DFT results

rev-vdW-DF2 + harmonic transition-state theory predicts that inward diffusion of N at the Cu(111) surface (2.0 N atoms/nm², from its most stable site on the surface to that up to 2.15 Å deep) has a log₁₀(k/s⁻¹) at 200 °C of 6.2, a log₁₀(k/s⁻¹) at 300 °C of 7.4 and a log₁₀(k/s⁻¹) at 400 °C of 8.2. HSE06 on r2SCAN geometries gives an H atom (neighbours Zn at 1.72 Å (which has 3 O), In at 1.91 Å (4 O); nearest O at 2.50 and 2.55 Å) at an O vacancy holding two H (charge 0; as two H on metals; the missing O was bonded to 3 In and 1 Zn; nearest metals In at 1.8 Å, Zn at 2.0 Å, In at 2.2 Å, In at 2.6 Å and Ga at 3.5 Å) in a-InGaZnO4 (remark: such values missed their lab check, which had only other elements; a learned potential made the glass; includes a lasting rearrangement of the glass; the sign means little, as η is near 1) a ²H quadrupolar coupling constant (C_Q) of -0.037 MHz and an electric-field-gradient (EFG) asymmetry η of 0.94. r2SCAN+rVV10 on rescaled rev-vdW-DF2 geometries predicts that a single F-for-Ni substitution 1.7 Å under the mixed Ni–Si termination of NiSi(111) (axes b < a < c, F relaxes off the site) (remark: the same calculation in rev-vdW-DF2 missed its lab check on pure metals; metastable, as the impurity lies over 1 eV lower away from the site) has a substitution energy with F referenced to HF(g) − ½ H2(g) and Ni to ferromagnetic bulk Ni of 3.07 eV and a solute segregation energy (zero at the corresponding site 4.0 Å deep, negative where this site is more stable) of -0.20 eV. HSE06 ΔSCF on r2SCAN+rVV10 geometries predicts that a C atom (in C3H8N; bonded to 3 H and N) of reacted Zr(NEtMe)4 (split into C9H24N3Zr (on O and Si) and C3H8N (on Si)) on dehydrated amorphous SiO2 with strained, exposed Si sites and 1.4 free OH/nm² (coverage 0.69 per nm²) (remark: its lab check passed, but had no case like this; one small patch, and a learned potential made the glass; the surface is metastable, as it has a lower form; other products may be lower) has a C 1s binding energy (referenced to the vacuum level of the adsorbate-free surface, calibrated to one measured line) of 290.40 eV. PBEsol + a Boltzmann size-effect model gives Al1 Cu2 Ti1 [No. 225] (averaged over orientations, single crystal with fully diffuse surfaces) (remark: not checked against measurements; its bulk resistivity comes from a calculation that missed its lab check) a resistivity of a 5 nm wide square wire at 295 K of 38.7 uOhm cm, a resistivity of a 10 nm wide square wire at 295 K of 27.0 uOhm cm, a resistivity of a 20 nm wide square wire at 295 K of 21.3 uOhm cm and a resistivity of a 50 nm wide square wire at 295 K of 18.1 uOhm cm. ωB97M-V//ωB97X-D3(BJ) predicts that the gas-phase dissociation Ru(allyl)(cod)⁺ → Ru(allyl) + cod⁺ (cod: 1,5-cyclooctadiene) (remark: not checked against measurements) has a fragmentation energy at 0 K of 5.26 eV. PBE0-D3(BJ)//ωB97X-D3(BJ) gives the gas-phase ion-pair formation e⁻ + Rh(C2H4)2 → Rh(C2H4)⁻ + C2H4⁺ + e⁻ (remark: not checked against measurements) a thermochemical onset at 0 K of 11.26 eV. r2SCAN+rVV10 on r2SCAN geometries gives an excess Na atom in non-crystalline Si4O5N2 (charge +1, mean over cells) (remark: not checked against measurements; a learned potential made the glass) a ΔE‡ for 10 Å migration from the lowest-energy site of 0.90 eV. r2SCAN+rVV10 gives the etch step *Pt + *F → PtF(g) (the Pt is an adatom, and takes F from the terrace) on Pt(111) + 0.9 F nm⁻² (terrace) (1.07 nm² cell) (remark: its electronic state is in doubt; the saddle may be that of another motion) a Pt-F separation at the saddle point (bond formed in the reaction) of 3.43 Å and a lower limit of the imaginary vibrational frequency at the transition state of 73 cm^-1. HSE06 on r2SCAN geometries predicts that Al1 As1 [No. 216] (in tension along [111], other stresses relaxed) (remark: on a coarse k-mesh that may miss the band edges) has an energy gap E_g at the strain of maximum r2SCAN stress of 0.77 eV. ωB97M-V/SMD//B3LYP-D4 gives the first intermediate in the aqueous cleavage of the Si-O bond of Si(OH)F2-OSiH3 (a cluster model of SiO2) by water (helped by H2SO4) (3 further explicit waters, etchant at 1 mol/L, its parts already together, associative path; at this point: adduct) a Wiberg bond index (WBI) for the Si-O bond to the departing group of 0.67, an IAO atomic charge at the Si centre of 1.99 e and an IAO charge on the leaving O of -1.02 e. ωB97M-V/SMD//B3LYP-D4 predicts that the second intermediate in the aqueous cleavage of the Si-O bond of Si(OSiH3)(OH)F-OSiH3 (a cluster model of SiO2) by HF with H3O⁺ (3 further explicit waters, etchant at 1 mol/L, its parts already together, associative path; at this point: adduct) has a Wiberg bond index (WBI) for the Si-O bond to the departing group of 0.41, an IAO atomic charge at the Si centre of 1.99 e and an IAO charge on the leaving O of -0.85 e. r2SCAN-D4//ωB97X-D3(BJ) predicts that the gas-phase dissociation AsH(CF3) → AsH + CF3 (remark: not checked against measurements) has a BDE at 0 K of 2.40 eV. RPBE//rev-vdW-DF2 gives the elementary step cyclo[C(CH2CH3)(SiI)CHCHCHCH]* → cyclo[C(CH2CH3)(Si)CHCHCHCH]* + I* over Si-terminated IrSi(011) (lattice parameters b < a < c) (remark: not checked against measurements) an energy of reaction with all species adsorbed separately of -0.34 eV. PBE0-D3(BJ)/SMD//B3LYP-D4 predicts that Si-N bond breaking in silicon nitride (modeled by the cluster Si(NH2)3-NH2) by an aqueous etchant of HF plus H3PO4 (3 further explicit waters, etchant at 1 mol/L, its parts already together, associative path) (remark: this method missed its lab check; the change with temperature is unreliable; ωB97M-V's Si-N barriers are far below those from measured etch rates) has a log10 of the Eyring rate constant per bond (s⁻¹) at 80 °C and 1 M preassociated etchant of -3.3 and a log10 of the Eyring rate constant per bond (s⁻¹) at 160 °C and 1 M preassociated etchant of -0.1. rev-vdW-DF2 predicts that adsorbed Ti(NH)Cl on N/Ti-terminated TiN(100) has an intra-adsorbate N–H bond length of 1.02 Å. ωB97M-V//ωB97X-D3(BJ) gives gaseous Si(CH2SiMe3)Cl3 (name: trichloro(trimethylsilylmethyl)silane) an adiabatic electron affinity E_ea of 0.29 eV. r2SCAN gives a self-supporting film (orientation (110), thickness 0.61 nm) of Al1 Ni1 [No. 221] (3 atomic layers) (remark: this method missed its lab check on elements' work functions) a WF of 4.80 eV. r2SCAN-D4//rev-vdW-DF2 gives solid Ga(py)I3 (molecular crystal, space group P-1, 2 formula units per primitive cell) (remark: the same calculation in rev-vdW-DF2 missed its lab check on differences between like compounds; melting and decomposition are ignored; this method overstates metal-organics' vapor pressures, on average over tenfold; a very soft mode may overstate the entropy and pressure) a log10 of the 25 °C saturation vapor pressure in Pa of -2.5, a log10 of the 125 °C saturation vapor pressure in Pa of 2.1, a log10 of the 175 °C saturation vapor pressure in Pa of 3.6, a log10 of the 225 °C saturation vapor pressure in Pa of 4.7 and a temperature giving 1 Torr saturation vapor pressure over the solid of 400 K. RPBE//rev-vdW-DF2 gives the elementary step NH3* + * → NH2* + H* on Co(0001) a forward activation barrier from the adsorbed reactant of 1.34 eV and a TS energy vs. gas-phase reactant of 0.93 eV. ωB97M-V//ωB97X-D3(BJ) (ωB97X-V for some structures) gives the gas-phase addition WOF4 + H2O → W(OH)2F4 (remark: not checked against measurements) an activation enthalpy at 298 K relative to the separated reactants on the singlet surface of 66.7 kJ/mol. RPBE gives Al1 Ru1 [No. 221] (in biaxial tension in (100), equal strains in the plane, free along its normal) (remark: past the first instability in r2SCAN) an average biaxial true stress at 12% equibiaxial strain of 25.8 GPa, an average biaxial true stress at 14% equibiaxial strain of 27.5 GPa, an average biaxial true stress at 16% equibiaxial strain of 28.4 GPa and an average biaxial true stress at 18% equibiaxial strain of 27.5 GPa. RPBE//rev-vdW-DF2 gives the reaction MoI* + H* → Mo* + HI* on Mo/N-terminated β-Mo2N(001) (remark: only an estimate, as no saddle converged) an activation barrier from reactants adsorbed at infinite separation of 2.20 eV. HISS predicts that O vacancy close to the Si(001)/HfO2 interface (5.3 Å into the amorphous HfO2 from interface 1, the upper (001) face of Si against HfO2, at a site bonded to 3 Hf) (remark: one site in one model; one charge is only metastable; the defect moves or rebonds away from this site; not converged with the cell's size; a lower structure may be missing; the same calculation in HSE06 missed its lab check) has an energy of the +2/+1 charge transition level above the valence-band maximum of silicon of 2.72 eV.